1. AlMn3V2 (Cmmm, orthorhombic), +1.6% uniaxial strain along [100]: PBEsol (remark: doubtful) lowest zone-centre optic mode frequency (negative when imaginary) 179.7 cm^-1
2. Ga2InSi (Pmmm, orthorhombic): SevenNet-l3i5 (machine-learned potential) (remark: doubtful: it relaxed to a cell whose proportions differ from the given one's by over 8%; without LO-TO splitting) highest phonon wavenumber at q = 0 (without LO–TO splitting) 138 cm^-1
3. Hg3PbSe2Te2 (Cm, monoclinic): TASK computed bandgap 0.68 eV
4. In3Al2As5 (R3m), at 1 GPa: HSE06 volume change -1.497 %
5. CoY (Cmcm, orthorhombic), on the lattice of YGe: PBEsol magnetic moment per atom 0.21 μB per atom; vs experiment: CoY (amorphous): saturation moment per atom 0.3 μB (film, 4.2 K)
6. TiSi (titanium monosilicide) (P4/mmm, tetragonal): HSE06 (remark: without LO-TO splitting) highest phonon wavenumber at q = 0 (without LO–TO splitting) 367 cm^-1
7. C3VZr2 (P-3m1, trigonal): PBEsol resistivity–mean free path product in the basal plane 15.84 10⁻¹⁶ Ω m², product of resistivity and electron mean free path along the c direction 10.85 10⁻¹⁶ Ω m², Voigt-Reuss-Hill Poisson ratio ν_VRH 0.218, aggregate compressional wave velocity VP 8.687 km s⁻¹, transverse sound velocity vt of the polycrystalline aggregate 5.217 km s⁻¹, Debye temperature from elastic wave velocities 764.8 K
8. Li2GeSe2Te (Imm2), +3% biaxial strain in the (001) plane, other dimensions held: r2SCAN (remark: doubtful) mean clamped-ion dielectric constant 5.749, static refractive index n(0) averaged over directions 2.398
9. Sr2ZnO2Br2 (C2/m), +0.5% biaxial strain in the (100) plane: B3LYP+SOC computed minimum direct band gap 5.438 eV
10. CdF6Li2 (Fm-3m, cubic): PBEsol (remark: without LO-TO splitting) highest phonon wavenumber at q = 0 (without LO–TO splitting) 518 cm^-1
11. K3P (P6/mmm): LDA D(E) averaged from about 0.2 eV below to about 0.2 eV above EF 0.556 states/eV per atom, average electron speed at the Fermi level 1.400 10⁵ m/s
12. GePbY (Pm, monoclinic): WC (remark: doubtful) D(E) averaged from about 0.4 eV below to about 0.4 eV above EF 0.455 states/eV per atom
13. FeNiPt2 (P4/mmm, tetragonal), -0.75% uniaxial strain along [001]: rev-vdW-DF2 cell volume per atom 13.5 Å^3/atom
14. ordered CdSnP0.5As1.5 (C2, monoclinic): PBEsol (remark: without LO-TO splitting) highest phonon wavenumber at q = 0 (without LO–TO splitting) 314 cm^-1
15. CoRuSc2 (P4/mmm, tetragonal): LDA (VWN) D(E) averaged from about 0.2 eV below to about 0.2 eV above EF 0.579 states/eV per atom, average electron speed at the Fermi level 4.456 10⁵ m/s
16. BaISbSr (R3m, rhombohedral): LDA electron effective mass m* 0.34 m_e
17. beta-gallium(II) sulfide (P6_3/mmc, hexagonal), +3.38% shear strain between [1-100] and [11-20]: HSE06+D3 average nearest-neighbor distance 2.316 Å, shortest S–X distance (X in the first shell) 2.316 Å, longest S bond length in the first coordination shell 2.339 Å
18. ordered In0.25Ga0.5Al0.25Sb (P3m1, trigonal): PET-MAD-S 1.6 (machine-learned potential) formation energy per atom -0.22 eV atom⁻¹
19. ordered Ca2AuAs0.5P0.5 (P2/m, monoclinic): HSE06 computed bandgap 0.38 eV
20. Ca2Ge3Mn4Pb (Amm2, orthorhombic): r2SCAN (remark: doubtful) formation energy per atom -0.36 eV atom⁻¹
21. V6AlSn (Pm-3): PBEsol+DMFT largest screened d-shell local moment in the paramagnetic phase 0.451 μB, maximum short-time (τ = 0) d-shell moment 1.954 μB, quasiparticle mass enhancement 1/Z 1.429
22. Ti3Ir2NiZnAl2 (Amm2): MACE-MPA-0 (machine-learned potential) (remark: without LO-TO splitting) highest phonon wavenumber at q = 0 (without LO–TO splitting) 293 cm^-1
23. GeSiC2 (P-6m2): LDA computed bandgap 1.35 eV
24. Hf2PdSe3Te3 (R3, rhombohedral): LDA (remark: doubtful: it includes the strain energy of another functional's geometry) formation energy per atom -0.76 eV atom⁻¹